DFT results

compound, case, functional, remark, isotropic hyperfine parameter a for ¹¹B [MHz], axial part b of the boron-11 hyperfine tensor (where A∥ = a + 2b) [MHz]
h-boron nitride, "B_{N}–B_{N} complex, at the measured lattice, charge -1, spin 1/2, about Cs symmetry, nucleus: B with 2 N at 1.43 to 1.44 Å and 1 B at 1.60 Å, 1.6 Å from the atom with the most spin, mean of 2 alike", DFT-HSE06, in a test radical the isotropic part was over 25% off the all-electron value, 13.6, 5.27